1. clean monoclinic ZrO2(-111) surface, C atom (bonded to H, 2 C and Co; one of 5 alike) of intact adsorbed CoCp(CO)2, θ = 0.75 nm⁻²: r²SCAN on r²SCAN+rVV10 geometries ground-state Bader charge of C -0.14 e, spread of initial-state C 1s binding-energy shifts over like sites (maximum minus minimum) 0.13 eV
2. an N dangling bond (backed by three Ga) near the interface of HfO2 on GaN(0001), 1.2 Å into the GaN from interface 2, the N face, (000-1), of GaN against HfO2, total charge 0, reaction: N-H → bare N + H on a nearby anion: HSE06 + transition-state theory with a kT/h prefactor (remark: one path at one site in one model; not checked against measurements) log10 k_f (k_f in s⁻¹, ZPE-corrected) at 125 °C -10.9, log10 k_f (k_f in s⁻¹, ZPE-corrected) at 400 °C -0.9, log10 of the reverse-reaction rate per second with zero-point vibrational energy correction, 125 °C 8.7, log10 of the reverse-reaction rate per second with zero-point vibrational energy correction, 400 °C 10.6
3. gaseous AlMe3(OMe2), name: (dimethyl ether)trimethylaluminium: binary-encounter-Bethe (BEB) theory on G0W0 levels//ωB97X-D3(BJ) (remark: not checked against measurements) total cross section for ionization by electron impact at 10 eV 0.240 Å², total cross section for ionization by electron impact at 12 eV 0.970 Å², total cross section for ionization by electron impact at 15 eV 3.29 Å², total cross section for ionization by electron impact at 20 eV 8.09 Å², total cross section for ionization by electron impact at 30 eV 15.0 Å², total cross section for ionization by electron impact at 50 eV 20.4 Å²
4. the gas-phase ligand exchange SiHCl3 + SiF4 → SiCl3F + SiHF3: ωB97X-D3(BJ) 298 K reaction entropy at 1 bar 11.5 J/(mol K), change in zero-point energy on reaction -0.6 kJ mol⁻¹
5. 4H-SiC (P63mc, #186), C_Si-O_C pair, 4H polytype, charge +1, spin 1/2, on the hexagonal site of C and the quasi-cubic site of Si, about Cs symmetry, nucleus: Si with 4 C at 1.87 to 1.93 Å, 3.04 Å from the atom with the most spin, mean of 2 alike: hybrid DFT (HSE06) (remark: the isotropic part lacks core polarization) ²⁹Si a_iso -15.7 MHz, silicon-29 dipolar hyperfine coupling constant (A∥ − A_iso)/2 -2.16 MHz
6. reaction Ir(hfac)* + H* → Ir* + Hhfac* on Ir(100), Hhfac: hexafluoroacetylacetone (enol), hfac: hexafluoroacetylacetonate: harmonic transition-state theory on RPBE//rev-vdW-DF2 (remark: only an estimate, as no saddle converged) log₁₀(k_1/s⁻¹), forward step, per site with θ = 1 for each adsorbed reactant, T = 200 °C 4.9, log₁₀(k_1/s⁻¹), forward step, per site with θ = 1 for each adsorbed reactant, T = 300 °C 6.5, log₁₀(k_1/s⁻¹), forward step, per site with θ = 1 for each adsorbed reactant, T = 400 °C 7.6, log10 of the site-normalized backward rate constant in s⁻¹ at unit coverages, 300 °C 6.4
7. cubic Y2O3 (Ia-3), interstitial Mn: r²SCAN with HSE06 band edges (remark: a lower state may be missing; less sure for a partly filled d or f shell; an unsure finite-size correction; the host's gap may be too narrow) (4+/3+) defect level above the top of the valence band 1.40 eV, (4+/3+) defect level below the bottom of the conduction band 4.26 eV, (3+/2+) defect level above the top of the valence band 1.91 eV, (3+/2+) defect level below the bottom of the conduction band 3.74 eV
8. HCOOH* → HCOO* + H* on Mo(110) already carrying 2.9 × 10¹⁴ (CH3)3CN/cm², 1.75 nm² surface supercell: harmonic transition-state theory on optB88-vdW//rev-vdW-DF2 (remark: the same calculation in rev-vdW-DF2 missed its lab check on clean surfaces' barriers) log10 of the forward rate coefficient in s⁻¹ at 200 °C 9.6, log10 of the forward rate coefficient in s⁻¹ at 300 °C 10.2, log10 of the forward rate coefficient in s⁻¹ at 400 °C 10.7, log10 of the site-normalized backward rate constant in s⁻¹ at unit coverages, 300 °C -3.0
9. ZrSi2 (Cmcm), Cl trapped at a vacancy of Zr, Cl next to 3 Zr and 7 Si, host Si displaced off the lattice sites: r²SCAN+rVV10 on rescaled r²SCAN geometries (remark: not checked against measurements) binding energy of interstitial chlorine to the vacancy excluding ZPE (positive for attraction) 2.30 eV, Cl–vacancy binding energy (relative to interstitial Cl, positive for attraction, with r2SCAN ZPE correction) 2.31 eV
10. cassiterite (SnO2), Al_Sn-Ga_Sn pair, charge -1, spin 1/2, about Cs symmetry, nucleus: Ga with 6 O at 1.95 to 2.23 Å, part of the defect, 2.23 Å from the atom with the most spin: DD-PBE0 on HSE06 geometries ⁶⁹Ga quadrupolar coupling constant C_Q 15.0 MHz, net spin within the atom's Voronoi cell -0.006 electrons
11. initially bare HfN(100), after adsorbing 7.4 F per nm², reaction 1/2 F2(g) → F(surface), 0.81 nm² cell: r²SCAN+rVV10 (remark: not checked against measurements; r2SCAN+rVV10's magnetism here may be an artefact) mean differential reaction energy over the range from zero to this coverage -5.34 eV, average reaction energy from 4.9 per nm² to this coverage -5.04 eV
12. amorphous Ga-Zn oxide (Ga:Zn = 1:1), O atom (bonded to 2 Ga and 1 Zn at 1.82 to 1.94 Å), defect-free, quenched sample 8: LAK on r²SCAN geometries (remark: such values missed their lab check; a learned potential made the glass) C_Q(¹⁷O) 5.20 MHz
13. (0001)-cut slab of B4 (wurtzite, P63mc) GaN with 10 cationic layers and vacuum on both sides, 2×2 cell, 1 N³⁻ added on the positive face and 1 N³⁻ removed from the negative face per 35 Å² cell: r²SCAN+rVV10 (remark: not checked against measurements) ⟨M–N⟩ bond length of 3-coordinated N at the negative polar (P⁻) termination 1.86 Å, ⟨q_Bader⟩ of N bound to 3 cations at the P− face -1.49 e
14. fluorinated monoclinic HfO2(-111), with 18.3 F per nm², ligand transfer F* + Al(CH3)3 → CH3* + AlF(CH3)2, which hands CH3 to a top Hf atom (originally bonded to 5 F and 3 O), 1.31 nm² cell: HSE06-D3(BJ)//r²SCAN+rVV10 (remark: not checked against measurements; the starting site has a lower form; the surface is metastable, as it has a lower form) ΔE of the deepest bound state found vs. the separated reactants -1.82 eV, reaction energy from the most strongly bound state found to the separated products 1.99 eV
15. non-crystalline In–Ga–Zn oxide with [In]:[Ga]:[Zn] = 5:1:6, metal atom (of those within 4 Å) whose 1s level changes most at an O vacancy (charge +2): r²SCAN ΔSCF (remark: not checked against measurements; a learned potential made the glass; some sites aren't minima in HSE06; some sites include a lasting rearrangement of the glass) 1-sigma scatter of the In 3d core-electron binding energy shift (ΔCEBE) across 14 sites where the atom concerned is indium 0.22 eV
16. Rh (Fm-3m, #225), cleavage through a sheet of Fe on Rh sites in the (111) plane, Γ_Fe = 4.0 nm⁻² (1 per 4 primitive 2D cells), cell charge q = 0, cleaved between atomic planes spaced by 2.19 Å: DFT (r2SCAN) (remark: r2SCAN probably overstates the clean faces' magnetism) maximum atomic moment m_max at a rigid cleavage opening of 0.25 Å 3.47 Bohr magnetons, maximum atomic moment m_max at a rigid cleavage opening of 0.45 Å 3.48 Bohr magnetons, maximum atomic moment m_max at a rigid cleavage opening of 0.65 Å 3.48 Bohr magnetons, maximum atomic moment m_max at a rigid cleavage opening of 0.9 Å 3.48 Bohr magnetons, maximum atomic moment m_max at a rigid cleavage opening of 1.4 Å 3.47 Bohr magnetons, maximum atomic moment m_max at a rigid cleavage opening of 2.2 Å 3.46 Bohr magnetons